Mn7Fe (space group #229); DFT-r2SCAN; shear modulus 59 GPa; Young's modulus 147 GPa
CePd2Al2 (space group P4/nmm), (102) surface; DFT-r2SCAN; work function 4.05 eV
RbSrCl3 (space group #148), (10-17) surface; DFT-r2SCAN (remark: perhaps lowered by a distortion); surface energy 0.18 J/m²
CaMo2O4 (space group #227); r²SCAN+DMFT at 600 K, paramagnetic; largest instantaneous local moment along one axis by DMFT 2.87 μB; paramagnet's largest lasting local moment along one axis by DMFT 2.70 μB; gap of the paramagnet by DMFT 1.3 eV